Computed values

We ran rev-vdW-DF2//r2SCAN+rVV10 on the reaction Ti* + 2 B(CH3)3(g) → [2 B in Ti's place, with 2 CH3 adsorbed]* + Ti(CH3)4(g) at a top Ti atom (originally bonded to 5 O) on clean rutile TiO₂(110) surface (A = 1.15 nm² per surface cell) (remark: not checked against measurements; a state may be metastable; sensitive to the slab's thickness) and found that its energy change of the conversion reaction is 2.68 eV.